Computed values

surface step Al(CH₃CH(CH₂)CH₃)(EtCp)* → Al(CH₃CH(CH₂)CH₃)* + EtCp* on the Al/Ru-terminated RuAl(110) surface | harmonic transition-state theory on RPBE//rev-vdW-DF2 | log10 of the backward rate constant in s⁻¹ (300 °C, per site at unit coverages) 7.2
surface reaction SiH₄* → SiH₃* + H* over Mo(321) in the presence of 1.8 adsorbed acac groups per nm², 1.67 nm² cell, acac: acetylacetonate | harmonic transition-state theory on optB88-vdW//rev-vdW-DF2 (remark: the same calculation in rev-vdW-DF2 missed its lab check on clean surfaces' barriers; the layer has a lower arrangement that the search missed) | log10 of the backward rate constant in s⁻¹ (300 °C, per site at unit coverages) -2.1 | log10 of the reaction probability per collision from the gas (300 °C, if the layer doesn't block it) 0.0
reaction SiH4* + Cl* → SiH3* + HCl* on Si-terminated IrSi(011) (axes b < a < c) precovered with 8.9 Cl per nm², 1.57 nm² cell | harmonic transition-state theory on RPBE//rev-vdW-DF2 (remark: DFT didn't follow the whole path; may be too fast, as any rise to the separated fragments isn't counted) | log10 of the backward rate constant in s⁻¹ (300 °C, per site at unit coverages) -7.1
decomposition of adsorbed SiClCH₂CHCH₂ to adsorbed CH₂CHCH₂ and adsorbed SiCl on Co/Si-terminated CoSi₂(110) | harmonic transition-state theory on rev-vdW-DF2 (remark: this method missed its lab check on barriers; a lower minimum than the products' lies just after the saddle) | log10 of the backward rate constant in s⁻¹ (300 °C, per site at unit coverages) 3.3
the reaction CH3OH* → CH3* + OH* on Ru(10-15) precovered with 8.9 O per nm², 1.35 nm² cell | harmonic transition-state theory on optB88-vdW//rev-vdW-DF2 (remark: the same calculation in rev-vdW-DF2 missed its lab check on clean surfaces' barriers; the layer rearranges into a higher form than its reference, and a lower one may exist; the search may have missed a lower arrangement of the layer) | log10 of the backward rate constant in s⁻¹ (300 °C, per site at unit coverages) -1.1
SiH₃Cl* → SiH₃* + Cl* step on a NiSi(111) slab with Ni/Si termination and 1.3 iPr-amd per nm² already adsorbed, 1.54 nm² cell, iPr-amd: N,N'-diisopropylacetamidinate | harmonic transition-state theory on r²SCAN+rVV10//rev-vdW-DF2 (remark: the same calculation in rev-vdW-DF2 missed its lab check on clean surfaces' barriers; only an estimate, as no saddle converged) | log10 of the backward rate constant in s⁻¹ (300 °C, per site at unit coverages) 0.5 | log10 of the reaction probability per collision from the gas (300 °C, if the layer doesn't block it) -0.2
reaction Si₃H₈* + F* → SiH₃SiH₂SiH₂* + HF* on Si/Ti-terminated C54-TiSi₂(131) (axes a < b < c) | harmonic transition-state theory on RPBE//rev-vdW-DF2 (remark: a bond is so stretched that an adsorbate may be little more than its pieces; only an estimate, as no saddle converged; further bonds break past the saddle) | log10 of the backward rate constant in s⁻¹ (300 °C, per site at unit coverages) 2.8
reaction O2* → 2 O* on Al-terminated D023-ZrAl3(110) | harmonic transition-state theory on rev-vdW-DF2 (remark: this method missed its lab check on barriers; it probably has a faster way to split; no saddle, as the path falls straight to the products; a reactant or product has no intact minimum) | log10 of the backward rate constant in s⁻¹ (300 °C, per site at unit coverages) -33.0
dissociation of adsorbed OH into H* and O* on Rh(111) at an O precoverage of 9.9 nm⁻², 1.01 nm² cell | harmonic transition-state theory on r²SCAN+rVV10//rev-vdW-DF2 (remark: the same calculation in rev-vdW-DF2 missed its lab check on clean surfaces' barriers; the layer rearranges into a higher form than its reference, and a lower one may exist; the search may have missed a lower arrangement of the layer; the slab's lower magnetic state isn't used) | log10 of the backward rate constant in s⁻¹ (300 °C, per site at unit coverages) 5.8
the reaction HCOOH* → HCO* + OH* on Ir(111) precovered with 2.9 CH2CHCH2 per nm², 1.03 nm² cell | harmonic transition-state theory on RPBE//rev-vdW-DF2 | log10 of the backward rate constant in s⁻¹ (300 °C, per site at unit coverages) 9.0
Al(CH₃)₃* → Al(CH₃)₂* + CH₃* over CoAl(110) terminated by Al and Co, CH₃ precoverage 6.6 nm⁻², 0.91 nm² cell | harmonic transition-state theory on RPBE//rev-vdW-DF2 (remark: the layer rearranges into a higher form than its reference, and a lower one may exist; an adsorbed state may be short-lived; only an estimate, as no saddle converged; DFT didn't follow the whole path) | log10 of the backward rate constant in s⁻¹ (300 °C, per site at unit coverages) -5.3
elementary step Al(CH₃)₃* → Al(CH₃)₂* + CH₃* on the Al/Sc termination of Al₃Sc(111) in the presence of 10.3 preadsorbed Sc atoms/nm², 1.16 nm² cell | harmonic transition-state theory on optB88-vdW//rev-vdW-DF2 (remark: the same calculation in rev-vdW-DF2 missed its lab check on clean surfaces' barriers; the barrier may be too high, as the path starts above the reactants' lowest state) | log10 of the backward rate constant in s⁻¹ (300 °C, per site at unit coverages) 6.8
cyclo[C(CH₃)(SiCl)CHCHCHCH](ad) → CH3C5H4(ad) + SiCl(ad) on PtSi(011) (Si-terminated, axes b < a < c) | harmonic transition-state theory on r²SCAN+rVV10//rev-vdW-DF2 (remark: the same calculation in rev-vdW-DF2 missed its lab check on barriers) | log10 of the backward rate constant in s⁻¹ (300 °C, per site at unit coverages) 7.3
decomposition of SiH₃Cl* to SiH₂Cl* + H* over silicon-terminated Mo₃Si(110) with preadsorbed iodine (5.9 atoms/nm²), 1.35 nm² cell | harmonic transition-state theory on RPBE//rev-vdW-DF2 (remark: the layer rearranges into a higher form than its reference, and a lower one may exist; getting through the layer probably has a higher barrier) | log10 of the backward rate constant in s⁻¹ (300 °C, per site at unit coverages) 13.1 | log10 of the reaction probability per collision from the gas (300 °C, if the layer doesn't block it) -17.3
reaction Ta(N(CH3)2)2* → Ta(N(CH3)2)* + N(CH3)2* on Al-terminated Al3Ta(110) precovered with 17.2 Al per nm², 1.4 nm² cell | harmonic transition-state theory on r²SCAN+rVV10//rev-vdW-DF2 (remark: the same calculation in rev-vdW-DF2 missed its lab check on clean surfaces' barriers; the surface itself rearranges; an adsorbed state may be short-lived; a lower path, on which other bonds change too, may exist) | log10 of the backward rate constant in s⁻¹ (300 °C, per site at unit coverages) 2.6
dissociation of SiH₃Cl* into SiH₂Cl* and H* on the Si-terminated (112) surface of tetragonal WSi₂ precovered with 9.6 Si/nm², 1.24 nm² cell | harmonic transition-state theory on RPBE//rev-vdW-DF2 (remark: the surface itself rearranges) | log10 of the backward rate constant in s⁻¹ (300 °C, per site at unit coverages) 2.3 | log10 of the reaction probability per collision from the gas (300 °C) -8.4
reaction Ru(Me-amd)2(CO)2* → Ru(CH3NC(CH3)NCH2)(Me-amd)(CO)2* + H* on Ru/Si-terminated CsCl-type RuSi(110), Me-amd: N,N'-dimethylacetamidinate | harmonic transition-state theory on RPBE//rev-vdW-DF2 (remark: the barrier may be too low, as DFT didn't follow the whole path) | log10 of the backward rate constant in s⁻¹ (300 °C, per site at unit coverages) -2.1 | log10 of the reaction probability per collision from the gas (300 °C) -31.5
bond scission in Mo(NH₃)(CO)₄* to give Mo(CO)₄* and NH₃* on a β-Mo₂N(001) slab terminated by Mo and N atoms | harmonic transition-state theory on RPBE//rev-vdW-DF2 (remark: a bond is so stretched that an adsorbate may be little more than its pieces; a ligand is bound by another atom than usual; the program warned about an electronic state; only an estimate, as no saddle converged) | log10 of the backward rate constant in s⁻¹ (300 °C, per site at unit coverages) 11.9
reaction Ta(NH3)Cp(CO)3* → Ta(NH3)Cp(CO)2* + CO* on N-terminated ε-TaN(10-11) | harmonic transition-state theory on optB88-vdW//rev-vdW-DF2 (remark: the same calculation in rev-vdW-DF2 missed its lab check on barriers; a bond is so stretched that an adsorbate may be little more than its pieces; a pose with a barely broken bond is lower; the barrier may be too low, as DFT didn't follow the whole path) | log10 of the backward rate constant in s⁻¹ (300 °C, per site at unit coverages) -2.2
dissociation of adsorbed Si₃H₈ into adsorbed SiH₃SiH₂ and SiH₃ on the Co/Si-terminated CoSi(100) surface bearing 1.3 N,N'-diisopropylacetamidinate (iPr-amd) per nm², 1.56 nm² cell, iPr-amd: N,N'-diisopropylacetamidinate | harmonic transition-state theory on RPBE//rev-vdW-DF2 | log10 of the backward rate constant in s⁻¹ (300 °C, per site at unit coverages) 1.2 | log10 of the reaction probability per collision from the gas (300 °C, if the layer doesn't block it) -1.3
the reaction N2* → 2 N* on Si/Ti-terminated Ti5Si3(0001) | harmonic transition-state theory on rev-vdW-DF2 (remark: this method missed its lab check on barriers; the program warned about an electronic state; an adsorbed atom has sunk below the surface) | log10 of the backward rate constant in s⁻¹ (300 °C, per site at unit coverages) -47.2
SiH₂Cl₂* → SiHCl₂* + H* on Si-terminated NbSi₂(101̄2) with 13.7 Si/nm² preadsorbed, 1.53 nm² cell | harmonic transition-state theory on rev-vdW-DF2 (remark: this method missed its lab check on clean surfaces' barriers; the surface itself rearranges; the layer has a lower arrangement that the search missed) | log10 of the backward rate constant in s⁻¹ (300 °C, per site at unit coverages) 0.2
reaction Ti(NH2)CpCl3* → TiCpCl3* + NH2* on N/Ti-terminated TiN(100) | harmonic transition-state theory on r²SCAN+rVV10//rev-vdW-DF2 (remark: the same calculation in rev-vdW-DF2 missed its lab check on barriers; an adsorbed state has a lower form, perhaps behind a barrier) | log10 of the backward rate constant in s⁻¹ (300 °C, per site at unit coverages) 9.6
Cl–H bond scission of HCl* to Cl* + H* over Ni(111) | harmonic transition-state theory on RPBE//rev-vdW-DF2 (remark: the path may rise further; only an estimate, as no saddle converged) | log10 of the backward rate constant in s⁻¹ (300 °C, per site at unit coverages) 3.0 | log10 of the reaction probability per collision from the gas (300 °C) -2.2
reaction Cu(dmap)2* + H* → Cu(dmap)* + Hdmap* on Al-terminated θ-CuAl2(001), Hdmap: 1-dimethylamino-2-propanol, dmap: 1-dimethylamino-2-propoxide | harmonic transition-state theory on RPBE//rev-vdW-DF2 | log10 of the backward rate constant in s⁻¹ (300 °C, per site at unit coverages) 3.2